DFT results

Calculations on TaTi2Si4Ge2 (C2) with r2SCAN+D3(BJ) yield a density of states within about 0.4 eV of the Fermi level of 0.293 states/eV per atom and an energy of mixing from Ti2TaGe6 and Ti2TaSi6 in the C222 structure of 17.16 meV/atom.

With r²SCAN, we obtain for SrPd2As2P2 (Immm) a density of states within about 0.4 eV of the Fermi level of 0.256 states/eV per atom, a shear modulus (Hill average) of 24.67 GPa, a Young's modulus (Hill average) of 67.57 GPa, a Poisson's ratio (Hill average) of 0.370, a longitudinal speed of sound in a polycrystal of 4.568 km/s and a transverse speed of sound in a polycrystal of 2.077 km/s.

Calculations on Ga substituting for Zn in Mn3Pd4Zn (I4/mmm) (1 in 4) with r2SCAN+rVV10 yield a density of states within about 0.4 eV of the Fermi level of 0.305 states/eV per atom, a spin polarisation near the Fermi level of 2.68 %, a net spin moment of the cell of 0.159 μB and a largest spin moment on one atom of 4.237 μB.

With HSE, we obtain for Nb16Y2C9 (R3m) (dopants on mutually distant sites) a density of states within about 0.4 eV of the Fermi level of 0.418 states/eV per atom.

With r2SCAN+SOC, we obtain for a Si atom occupying a Ga lattice site (12-fold site) in Ga6Cu4Y (P-6m2) (x_Si = 16.7%) a density of states within about 0.4 eV of the Fermi level of 0.280 states/eV per atom.

With r²SCAN, we obtain for a neutral Ti-on-Ta antisite in SnTaTi2 (P4_2/mmc) (32-atom simulation cell) a density of states within about 0.4 eV of the Fermi level of 1.329 states/eV per atom.

Calculations on a Cr atom occupying a Zr lattice site in Zr2Si (I4/mcm) (x_Cr = 6.25%) with r2SCAN+rVV10 yield a density of states within about 0.4 eV of the Fermi level of 0.528 states/eV per atom, a spin polarisation near the Fermi level of 8.69 %, a net spin moment of the cell of 1.228 μB and a largest spin moment on one atom of 3.176 μB.

Calculations on an As atom occupying a P lattice site in Pd4LaP2 (P4_2/mnm) (site fraction 1/8) with optB88-vdW yield a density of states within about 0.4 eV of the Fermi level of 0.619 states/eV per atom.

With AM05, we obtain for Sn3Cu10Li2Y6Ge9 (P2) (dopants on mutually distant sites) a density of states within about 0.4 eV of the Fermi level of 0.325 states/eV per atom.

With r2SCAN+SOC, we obtain for a neutral Ta-on-Nb antisite in Nb2Ta4C3 (P31m) (27-atom simulation cell) a density of states within about 0.4 eV of the Fermi level of 0.244 states/eV per atom.

With HISS, we obtain for Pd substituting for Rh (site 1 of 2) in RhAl2 (P-62m) (16.7% Pd) a density of states within about 0.4 eV of the Fermi level of 0.206 states/eV per atom.

Calculations on a neutral Sr vacancy (9-fold site) in Sr5Au2Ga (Fmmm) (32-atom cell) with HSE yield a density of states within about 0.4 eV of the Fermi level of 0.580 states/eV per atom.

Calculations on a neutral Pt-on-Si antisite (site 1 of 3) in AuPt3La2Si4 (P-4m2) (30-atom simulation cell) with HSE yield a density of states within about 0.4 eV of the Fermi level of 0.390 states/eV per atom.

Calculations on Pt2Ti2Se3STe4 (P1) with r2SCAN+rVV10 yield a density of states within about 0.4 eV of the Fermi level of 0.230 states/eV per atom and an energy of mixing from TiPtSe2Te2 and TiPtS2Te2 in the Cm structure of -4.503 meV/atom.

Calculations on an As atom occupying a Ni lattice site in NiPdGe (P4/nmm) (site fraction 1/8) with DFT-LDA yield a density of states within about 0.4 eV of the Fermi level of 0.451 states/eV per atom.

With r2SCAN+D3(BJ), we obtain for an Y atom occupying an Au lattice site in fluorite-type In2Au (site fraction 1/8) (remark: doubtful) a density of states within about 0.4 eV of the Fermi level of 0.335 states/eV per atom.

Calculations on InIrCa2N (P4/mmm) with DFT-LDA yield a density of states within about 0.4 eV of the Fermi level of 0.453 states/eV per atom.

With BEEF-vdW, we obtain for Ni substituting for Zn in Zr4ZnN3 (P63/mmc) (1 in 6) a density of states within about 0.4 eV of the Fermi level of 0.461 states/eV per atom.

Calculations on a neutral Rh vacancy (site 3 of 3) in Sc6Rh5Ge (Immm) (24-atom cell) with r2SCAN-L yield a density of states within about 0.4 eV of the Fermi level of 0.555 states/eV per atom.

With GGA-PBEsol, we obtain for Zn2Pt2La (P4/mmm) a density of states within about 0.4 eV of the Fermi level of 0.476 states/eV per atom.

Calculations on a neutral vacant In site in InPdTiMg (P4mm) (32-atom simulation cell) with GGA-PBEsol yield a density of states within about 0.4 eV of the Fermi level of 0.849 states/eV per atom.

With r2SCAN+D3(BJ)-ATM+SOC, we obtain for a La atom occupying an Y lattice site in Pd3YMg2 (P4/mmm) (site fraction 1/4) a density of states within about 0.4 eV of the Fermi level of 0.423 states/eV per atom.

Calculations on Y8GeAs4S3 (R-3m) with HISS yield a density of states within about 0.4 eV of the Fermi level of 0.190 states/eV per atom.

With GGA-PBEsol, we obtain for A15 Cr a density of states within about 0.4 eV of the Fermi level of 0.824 states/eV per atom.